MoW3S6Se2 in Cm, -1.6% uniaxial strain along [001] by DFT (r2SCAN) -> directionally averaged hole effective mass (harmonic mean) 0.704 m0
marshite (CuI), under biaxial strain of -2.25% in the (111) plane, other dimensions fixed by DFT (r2SCAN) -> directionally averaged hole effective mass (harmonic mean) 0.505 m0, E(ε) − E(0) 9.580 meV/atom, average in-plane stress (tensile positive) -2.538 GPa [lab value: unstrained CuI (F-43m): hole mass = 1.4 m_e (from emission band temperature shift, exciton-electron collision emission)]
GeO2 in P6222, on the lattice of TiO2 by DFT (r2SCAN) (remark: doubtful) -> directionally averaged hole effective mass (harmonic mean) 4.389 m0
Se3 W1 in Pbca by DFT (PBE) -> directionally averaged hole effective mass (harmonic mean) 0.684 m0, maximum zone-centre phonon frequency ω_max of the modelled cell 346.7 cm^-1
O2 Si1 in C2 by DFT (PBEsol) (remark: doubtful) -> directionally averaged hole effective mass (harmonic mean) 3.687 m0
Ba1 O2 S1 Ti1 in Pmm2 by DFT (LDA) (remark: doubtful) -> directionally averaged hole effective mass (harmonic mean) 0.399 m0
O4 Sc1 Ta1 in P-4m2 by DFT (r2SCAN) -> directionally averaged hole effective mass (harmonic mean) 1.237 m0
BiNbO4 in Pnna by DFT (r2SCAN) -> directionally averaged hole effective mass (harmonic mean) 2.540 m0
Cl6 Ge1 K2 Sn1 in Pm, -0.75% (100) biaxial strain by DFT (LDA) (remark: doubtful) -> directionally averaged hole effective mass (harmonic mean) 1.145 m0
sillimanite (Al2SiO5) in Pnma, +1.5% (100) biaxial strain by DFT (PBEsol) -> directionally averaged hole effective mass (harmonic mean) 2.371 m0, E(ε) − E(0) 4.258 meV/atom, average in-plane stress (tensile positive) 4.486 GPa
Hg1 Mg2 O4 Zn1 in Amm2 by DFT (PBE) (remark: doubtful) -> directionally averaged hole effective mass (harmonic mean) 0.919 m0
As1 Bi1 F2 N2 in C2/c, shear strain of +3% between the [001] and [010] directions by PBE+D3 (remark: doubtful: the k-points may have missed a band edge, or a crossing of bands) -> directionally averaged hole effective mass (harmonic mean) 0.696 m0
Al2 As1 Ga2 P3 in Pm, at p = 0.5 GPa by GLLB-SC -> directionally averaged hole effective mass (harmonic mean) 0.351 m0
ordered Ge1.5Si1.5N4 in C2 by DFT (LDA) (remark: doubtful) -> directionally averaged hole effective mass (harmonic mean) 1.387 m0
Ag2 Nb1 O6 Ta1 in R-3 by DFT (PBE) -> directionally averaged hole effective mass (harmonic mean) 1.740 m0
Al1 B1 N2 in P3m1, -3% (0001) biaxial strain by DFT (PBEsol) -> directionally averaged hole effective mass (harmonic mean) 1.145 m0, E(ε) − E(0) 29.48 meV/atom, average in-plane stress (tensile positive) -20.44 GPa
ordered In0.25Ga0.75Se in P3m1, under biaxial strain of -1.5% in the (0001) plane, other dimensions fixed by PBEsol+D3 -> directionally averaged hole effective mass (harmonic mean) 0.197 m0, E(ε) − E(0) 4.527 meV/atom, average in-plane stress (tensile positive) -1.906 GPa
Se1 Te1 W1, nanosheet, in-plane εxx = εyy = +2% by r2SCAN+D3(BJ) (remark: doubtful) -> directionally averaged hole effective mass (harmonic mean) 3.173 m0
Hf1 O6 Sn1 Sr2 in Fm-3m by DFT (PBEsol) (remark: doubtful) -> directionally averaged hole effective mass (harmonic mean) 1.171 m0
thortveitite-type Mg2P2O7, -0.8% (001) biaxial strain by DFT (PBEsol) (remark: doubtful) -> directionally averaged hole effective mass (harmonic mean) 2.181 m0
ZrO2 in Pbcn by DFT (LDA) -> directionally averaged hole effective mass (harmonic mean) 2.378 m0
B6 P1 Sb5 in P3m1 by DFT (PBE) -> directionally averaged hole effective mass (harmonic mean) 0.225 m0
Ag2CdSiSe4 in I-4 by PBE+D3(BJ) -> directionally averaged hole effective mass (harmonic mean) 0.811 m0
ordered Al0.5Ga1.5O3 in R3, +1.5% (0001) biaxial strain by DFT (LDA) -> directionally averaged hole effective mass (harmonic mean) 1.562 m0, E(ε) − E(0) 6.373 meV/atom, average in-plane stress (tensile positive) 7.232 GPa
Ge1 O8 Si1 Ti2 in C2/m by DFT (PBEsol) -> directionally averaged hole effective mass (harmonic mean) 1.765 m0
gamma-Sn3N4 by DFT (PBE) (remark: doubtful: the gap is so narrow that the bands may be inverted) -> directionally averaged hole effective mass (harmonic mean) 0.837 m0
Cs2Ba2Cl3Br3 in Pmm2, on the lattice of Cs2Pb2Cl3Br3 by DFT (r2SCAN) (remark: doubtful) -> directionally averaged hole effective mass (harmonic mean) 1.120 m0
zinc-blende AlP in F-43m, +2.4% uniaxial strain along [110] by DFT (LDA) -> directionally averaged hole effective mass (harmonic mean) 0.343 m0, E(ε) − E(0) 4.335 meV/atom, uniaxial tensile stress (negative in compression) 2.896 GPa
RbH8GaN4 in P4/n by DFT (PBE) (remark: doubtful) -> directionally averaged hole effective mass (harmonic mean) 3.089 m0
ordered CdSe0.5S0.5 in P-4m2, -1% strain applied along the [100] axis by DFT (PBE) -> directionally averaged hole effective mass (harmonic mean) 0.220 m0
Ga5 In1 Te6, nanosheet by DFT (r2SCAN) -> directionally averaged hole effective mass (harmonic mean) 0.379 m0
Cd1 Mn4 O8 Zn1 in F222 by LDA+U (remark: doubtful) -> directionally averaged hole effective mass (harmonic mean) 1.730 m0